DFT results

Ba3Ni2O6 (I4/mmm) by DFT (r2SCAN) → elastic shear modulus 51 GPa, Young's modulus E 131 GPa
NbO(PO4) (P4/n) by DFT (r2SCAN) → elastic shear modulus 59 GPa, Young's modulus E 134 GPa
Pd₂HfIn (Fm3̄m) by DFT-LDA → elastic shear modulus 39 GPa, Young's modulus E 109 GPa
WMo2NiB3 (Cmcm) by DFT-LDA → elastic shear modulus 211 GPa, Young's modulus E 527 GPa
tavorite Fe(SO₄)F (C2/c) by r2SCAN+U → elastic shear modulus 45 GPa, Young's modulus E 109 GPa
Hf₂MoAl₃ (P6₃/mmc) by DFT (r2SCAN) → elastic shear modulus 91 GPa, Young's modulus E 224 GPa
Ga2UO6 (P-31m) by r2SCAN+U → elastic shear modulus 91 GPa, Young's modulus E 238 GPa
α-LiSiON by DFT (r2SCAN) → elastic shear modulus 90 GPa, Young's modulus E 213 GPa
CaNiSi3 (I4mm) by DFT (r2SCAN) → elastic shear modulus 59 GPa, Young's modulus E 149 GPa
CdGaPS (R3m) by r2SCAN+rVV10 → elastic shear modulus 34 GPa, Young's modulus E 88 GPa
Zr₃Mn₂Ga₆ (Pmmn) by DFT (r2SCAN) → elastic shear modulus 73 GPa, Young's modulus E 177 GPa
LaAuO (P4/nmm) by DFT (r2SCAN) → elastic shear modulus 15 GPa, Young's modulus E 43 GPa
Sc12Co5Al (Immm) by DFT (PBEsol) → elastic shear modulus 41 GPa, Young's modulus E 105 GPa
LaSe₂ (P2₁/c) by DFT (r2SCAN) → elastic shear modulus 36 GPa, Young's modulus E 91 GPa
Cu8SiS6 (Pmn21) by DFT (r2SCAN) → elastic shear modulus 29 GPa, Young's modulus E 77 GPa
FeGaAl (Pmmm) by DFT (r2SCAN) → elastic shear modulus 72 GPa, Young's modulus E 177 GPa
SrMg₂Ag₄ (I4/mmm) by DFT (r2SCAN) → elastic shear modulus 22 GPa, Young's modulus E 59 GPa
Sr₂Ga₂TaSbO₁₀ (P1̄) by DFT (r2SCAN) → elastic shear modulus 54 GPa, Young's modulus E 140 GPa
LiZn₂F₅ (Cmcm) by DFT (r2SCAN) → elastic shear modulus 25 GPa, Young's modulus E 67 GPa
Ba₂CuIrO₆ (I4/m) by DFT (r2SCAN) → elastic shear modulus 54 GPa, Young's modulus E 141 GPa
Ag₂HgSnTeSe₃ (Cm) by r2SCAN+rVV10 → elastic shear modulus 12 GPa, Young's modulus E 32 GPa
Sr₃Ga₂P₄ (C2/c) by r2SCAN+rVV10 → elastic shear modulus 33 GPa, Young's modulus E 82 GPa
WRe3 (P-6m2) by DFT (r2SCAN) → elastic shear modulus 65 GPa, Young's modulus E 185 GPa
Mn5FeCo4 (P4/mmm) by DFT (r2SCAN) → elastic shear modulus 97 GPa, Young's modulus E 245 GPa